{"compound": "Ta adatom at a close-packed Rh(100) step", "method": "transition-state theory on r2SCAN+rVV10 with PBEsol's prefactor", "remark": "this method missed its lab check on barriers; the program warned about an electronic state; the slab's magnetism may be an artefact", "k_edge per path for hopping along the step foot (T = 25 °C) [s⁻¹]": 0.0017, "k_edge per path for hopping along the step foot (T = 100 °C) [s⁻¹]": 2.1, "k_edge per path for hopping along the step foot (T = 250 °C) [s⁻¹]": 6600, "k_edge per path for hopping along the step foot (T = 400 °C) [s⁻¹]": 580000}
{"compound": "individual Cu adatom at the Os(0001) B-step with triangular microfacets", "method": "transition-state theory on RPBE with r2SCAN+rVV10's prefactor", "remark": "the same calculation in r2SCAN+rVV10 missed its lab check on barriers", "k_edge per path for hopping along the step foot (T = 25 °C) [s⁻¹]": 68000, "k_edge per path for hopping along the step foot (T = 100 °C) [s⁻¹]": 2.1e+06, "k_edge per path for hopping along the step foot (T = 250 °C) [s⁻¹]": 1.1e+08, "k_edge per path for hopping along the step foot (T = 400 °C) [s⁻¹]": 9.2e+08}
{"compound": "isolated Ta adatom at the A-type step (square microfacet) of Pd(111)", "method": "transition-state theory on PBEsol", "remark": "the same calculation in r2SCAN+rVV10 missed its lab check on barriers; the adatom is metastable, as it's lower once it enters or rearranges the surface", "k_edge per path for hopping along the step foot (T = 25 °C) [s⁻¹]": 0.0063, "k_edge per path for hopping along the step foot (T = 100 °C) [s⁻¹]": 5.7, "k_edge per path for hopping along the step foot (T = 250 °C) [s⁻¹]": 13000, "k_edge per path for hopping along the step foot (T = 400 °C) [s⁻¹]": 970000}
{"compound": "Au adatom at a close-packed Ta(110) step", "method": "transition-state theory on PBEsol", "remark": "the same calculation in r2SCAN+rVV10 missed its lab check on barriers", "k_edge per path for hopping along the step foot (T = 25 °C) [s⁻¹]": 61000, "k_edge per path for hopping along the step foot (T = 100 °C) [s⁻¹]": 1.9e+06, "k_edge per path for hopping along the step foot (T = 250 °C) [s⁻¹]": 9.2e+07, "k_edge per path for hopping along the step foot (T = 400 °C) [s⁻¹]": 7.9e+08}
{"compound": "In adatom at a close-packed W(110) step", "method": "transition-state theory on PBEsol with r2SCAN+rVV10's prefactor", "remark": "the same calculation in r2SCAN+rVV10 missed its lab check on barriers", "k_edge per path for hopping along the step foot (T = 25 °C) [s⁻¹]": 4e+07, "k_edge per path for hopping along the step foot (T = 100 °C) [s⁻¹]": 3.5e+08, "k_edge per path for hopping along the step foot (T = 250 °C) [s⁻¹]": 4.1e+09, "k_edge per path for hopping along the step foot (T = 400 °C) [s⁻¹]": 1.6e+10}
{"compound": "a single Ag adatom at a B step (with a triangular microfacet) of Mg(0001)", "method": "transition-state theory on PBEsol with r2SCAN+rVV10's prefactor", "remark": "the same calculation in r2SCAN+rVV10 missed its lab check on barriers; the adatom is metastable, as it's lower once it enters or rearranges the surface", "k_edge per path for hopping along the step foot (T = 25 °C) [s⁻¹]": 5.1e+07, "k_edge per path for hopping along the step foot (T = 100 °C) [s⁻¹]": 4e+08, "k_edge per path for hopping along the step foot (T = 250 °C) [s⁻¹]": 4.2e+09, "k_edge per path for hopping along the step foot (T = 400 °C) [s⁻¹]": 1.6e+10}
{"compound": "lone aluminum adatom at an A step on Al(111) whose edge has copper in every second site", "method": "transition-state theory on RPBE with r2SCAN+rVV10's prefactor", "remark": "the same calculation in r2SCAN+rVV10 missed its lab check on barriers; the added element's arrangement is assumed", "k_edge per path for hopping along the step foot (T = 25 °C) [s⁻¹]": 310000, "k_edge per path for hopping along the step foot (T = 100 °C) [s⁻¹]": 9.5e+06, "k_edge per path for hopping along the step foot (T = 250 °C) [s⁻¹]": 4.6e+08, "k_edge per path for hopping along the step foot (T = 400 °C) [s⁻¹]": 4e+09}
{"compound": "a single Ti adatom at an A step (with a square microfacet) of Co(0001)", "method": "transition-state theory on r2SCAN+rVV10 with RPBE's prefactor", "remark": "this method missed its lab check on barriers; only a scale, as the barrier is under 3 kT", "k_edge per path for hopping along the step foot (T = 250 °C) [s⁻¹]": 2e+11, "k_edge per path for hopping along the step foot (T = 400 °C) [s⁻¹]": 3.4e+11}
{"compound": "individual Rh adatom at the Hf(0001) B-step with triangular microfacets", "method": "transition-state theory on r2SCAN+rVV10 with PBEsol's prefactor", "remark": "this method missed its lab check on barriers; the slab's magnetism may be an artefact", "k_edge per path for hopping along the step foot (T = 25 °C) [s⁻¹]": 5.1e+09, "k_edge per path for hopping along the step foot (T = 100 °C) [s⁻¹]": 1.7e+10, "k_edge per path for hopping along the step foot (T = 250 °C) [s⁻¹]": 6.3e+10}
{"compound": "isolated Bi adatom at the A-type step (square microfacet) of Ag(111)", "method": "transition-state theory on r2SCAN+rVV10", "remark": "this method missed its lab check on barriers", "k_edge per path for hopping along the step foot (T = 25 °C) [s⁻¹]": 4.8e+06, "k_edge per path for hopping along the step foot (T = 100 °C) [s⁻¹]": 6.2e+07, "k_edge per path for hopping along the step foot (T = 250 °C) [s⁻¹]": 1.2e+09, "k_edge per path for hopping along the step foot (T = 400 °C) [s⁻¹]": 5.8e+09}
{"compound": "isolated Au adatom at the A-type step (square microfacet) of Ir(111)", "method": "transition-state theory on RPBE with r2SCAN+rVV10's prefactor", "remark": "the same calculation in r2SCAN+rVV10 missed its lab check on barriers", "k_edge per path for hopping along the step foot (T = 25 °C) [s⁻¹]": 210000, "k_edge per path for hopping along the step foot (T = 100 °C) [s⁻¹]": 5.7e+06, "k_edge per path for hopping along the step foot (T = 250 °C) [s⁻¹]": 2.5e+08, "k_edge per path for hopping along the step foot (T = 400 °C) [s⁻¹]": 2e+09}
{"compound": "isolated Ag adatom at the A-type step (square microfacet) of Zn(0001)", "method": "transition-state theory on r2SCAN+rVV10", "remark": "this method missed its lab check on barriers", "k_edge per path for hopping along the step foot (T = 25 °C) [s⁻¹]": 7.2e+07, "k_edge per path for hopping along the step foot (T = 100 °C) [s⁻¹]": 5.7e+08, "k_edge per path for hopping along the step foot (T = 250 °C) [s⁻¹]": 6.1e+09, "k_edge per path for hopping along the step foot (T = 400 °C) [s⁻¹]": 2.2e+10}
{"compound": "a single In adatom at a close-packed step of Nb(110)", "method": "transition-state theory on r2SCAN+rVV10 with PBEsol's prefactor", "remark": "this method missed its lab check on barriers; the slab's magnetism may be an artefact", "k_edge per path for hopping along the step foot (T = 25 °C) [s⁻¹]": 3.1e+07, "k_edge per path for hopping along the step foot (T = 100 °C) [s⁻¹]": 2.8e+08, "k_edge per path for hopping along the step foot (T = 250 °C) [s⁻¹]": 3.5e+09, "k_edge per path for hopping along the step foot (T = 400 °C) [s⁻¹]": 1.4e+10}
{"compound": "Sb adatom at a close-packed Pt(100) step", "method": "transition-state theory on PBEsol with r2SCAN+rVV10's prefactor", "remark": "the same calculation in r2SCAN+rVV10 missed its lab check on barriers", "k_edge per path for hopping along the step foot (T = 25 °C) [s⁻¹]": 46, "k_edge per path for hopping along the step foot (T = 100 °C) [s⁻¹]": 6900, "k_edge per path for hopping along the step foot (T = 250 °C) [s⁻¹]": 2.1e+06, "k_edge per path for hopping along the step foot (T = 400 °C) [s⁻¹]": 4.9e+07}
{"compound": "a single Nb adatom at a B step (with a triangular microfacet) of Ti(0001)", "method": "transition-state theory on PBEsol", "remark": "the same calculation in r2SCAN+rVV10 missed its lab check on barriers; the adatom is metastable, as it's lower once it enters or rearranges the surface; the program warned about an electronic state", "k_edge per path for hopping along the step foot (T = 25 °C) [s⁻¹]": 130000, "k_edge per path for hopping along the step foot (T = 100 °C) [s⁻¹]": 3.8e+06, "k_edge per path for hopping along the step foot (T = 250 °C) [s⁻¹]": 1.8e+08, "k_edge per path for hopping along the step foot (T = 400 °C) [s⁻¹]": 1.6e+09}
{"compound": "Co adatom at a close-packed V(110) step", "method": "transition-state theory on r2SCAN+rVV10 with PBEsol's prefactor", "remark": "this method missed its lab check on barriers; the adatom is metastable, as it's lower once it enters or rearranges the surface; functionals disagree on its spin", "k_edge per path for hopping along the step foot (T = 25 °C) [s⁻¹]": 4.2e+07, "k_edge per path for hopping along the step foot (T = 100 °C) [s⁻¹]": 3.9e+08, "k_edge per path for hopping along the step foot (T = 250 °C) [s⁻¹]": 4.9e+09, "k_edge per path for hopping along the step foot (T = 400 °C) [s⁻¹]": 2e+10}
{"compound": "individual Sn adatom at the Au(111) B-step with triangular microfacets", "method": "transition-state theory on PBEsol with r2SCAN+rVV10's prefactor", "remark": "the same calculation in r2SCAN+rVV10 missed its lab check on barriers", "k_edge per path for hopping along the step foot (T = 25 °C) [s⁻¹]": 1.6e+06, "k_edge per path for hopping along the step foot (T = 100 °C) [s⁻¹]": 2.5e+07, "k_edge per path for hopping along the step foot (T = 250 °C) [s⁻¹]": 5.9e+08, "k_edge per path for hopping along the step foot (T = 400 °C) [s⁻¹]": 3.4e+09}